Computed values

r²SCAN predicts that P solute at the Σ9 (114)[1-10] STGB in fcc Ir (0.8 solute atoms per nm²) (remark: this method missed its lab check; a lower structure may exist) has a segregation energy at the most favorable segregation site, referenced to the lowest-energy bulk Ir site (negative means segregation is favorable) of -2.23 eV.